Compound	Space group	System	Method	Remark	Result
monoclinic indium gallium zinc oxide	P2/m	indium–oxygen divacancy, with its cations ordered, on the In site with 6 O neighbours at a mean 2.19 Å and the O site with 3 In + 1 Zn neighbours at a mean 2.12 Å, net spin 1 μB at charge +2 and 2 μB at charge +1, in a metastable form at charge +2	DD-r2SCAN	may be a broken-symmetry spin state; one charge is never the lowest (negative U); from an extrapolated curve; such values missed their lab check	relaxation energy (charge +2, from the geometry of charge +1) 1.05 eV; Huang Rhys factor (charge +2, from the geometry of charge +1) 32
amorphous SiO2 with a surface OH concentration of 4.1 per nm²	-	reaction O-H* + O-Mo(NtBu)2(NMe2)* → (O)2Mo(NtBu)2* + HNMe2 (later ligand exchange; following O-H* + Mo(NtBu)2(NMe2)2 → O-Mo(NtBu)2(NMe2)* + HNMe2; the grafted Mo is bonded to one O of the surface), 1.45 nm² cell	r2SCAN+rVV10	this method missed its lab check on barriers; may be largely strain; one patch of a glass that a learned potential made	activation barrier 0.61 eV; reverse barrier (from the adsorbed products) 0.58 eV; overall barrier (largest rise from any state to a later one, desorption included) 0.73 eV